Calculated properties

Within DFT-PBEsol, K4In4As3P [P1] (remark: doubtful: it relaxed to a cell whose proportions differ from the given one's by over 8%) is found to have a hole mass (harmonic mean over directions) of 0.782 m_e, a highest zone-centre vibration of the computed cell of 251.5 cm⁻¹ and an energy of mixing from KInP and KInAs in the C2/m structure of 1.190 meV/atom.